Simulation summary

Calculations on CsAgI2 (C2/c) with DFT-r2SCAN yield a ΔHf of -1.06 eV per atom.

With DFT-r2SCAN, we obtain for Li22Cu4O13 (I4/m) a net spin moment of 0.00 Bohr magnetons per atom.